1. YNaO₂ [C2/c, No. 15]: DFT (r2SCAN) average net Bader charge per Na atom 0.86 e, average net Bader charge per Y atom 2.16 e, average net Bader charge per O atom -1.51 e
2. Pu₃PdK₄O₁₂ [Im3̄m, No. 229]: r2SCAN+U average net Bader charge per K atom 0.86 e, average net Bader charge per Pd atom 1.16 e, average net Bader charge per Pu atom 2.66 e, average net Bader charge per O atom -1.05 e